| compound | symmetry | case | method | remark | mean electron effective mass [electron masses] |
|---|---|---|---|---|---|
| hexagonal SrNiO3 | P63/mmc | +2.4% biaxial strain in the (11-20) plane, other dimensions held | DFT-PBEsol | doubtful | 1.31 |